Simulation summary

With r2SCAN+rVV10, we obtain for fluorinated anatase TiO2(101), with 5.2 terminal F and 5.2 bridging F per nm², after adsorbing 3.4 HF per nm² (1.16 nm² cell) (remark: a rebuilt layer, which a real surface needn't reach) a mean Bader charge before the modification, lifted surface O bonded to 2 H of the added atoms of -1.18 e, a mean net Bader charge after modification, lifted surface O atoms bonded to 2 added H atoms of -1.20 e, a mean d(O–Ti) of intact back bonds before modification (lifted surface O bearing 2 added H) of 1.966 Å and a final mean length of the O–Ti back bonds that survive modification, for surface O lifted and bonded to 2 added H of 2.076 Å. With r2SCAN+rVV10, we obtain for hexagonal La2O3(0001) + 11.6 HCl/nm² (adsorbed on the bare surface) (surface unit cell of 1.20 nm²) (remark: a rebuilt layer, which a real surface needn't reach) a mean Bader charge before modification of surface La bonded to 2 Cl of the added atoms of 2.08 e, a q_La from Bader analysis, averaged over surface La with 2 bonded added Cl, after modification of 2.07 e, an avg. La-O back bond length, surface before modification, intact bonds, surface La with 2 added Cl of 2.447 Å and a mean La–O back-bond length after modification, intact back bonds of surface La bonded to 2 added Cl of 2.372 Å. Calculations on GaN(10-10), with one OH on each top Ga and one H on each top N, after adsorbing 8.1 HF per nm² (0.99 nm² cell) with r2SCAN+rVV10 (remark: a rebuilt layer, which a real surface needn't reach) yield a mean Bader charge before modification of surface Ga bonded to 1 F of the added atoms of 1.75 e, a q_Ga from Bader analysis, averaged over surface Ga with 1 bonded added F, after modification of 1.81 e, an avg. Ga-N back bond length, surface before modification, intact bonds, surface Ga with 1 added F of 1.945 Å and a mean Ga–N back-bond length after modification, intact back bonds of surface Ga bonded to 1 added F of 1.930 Å.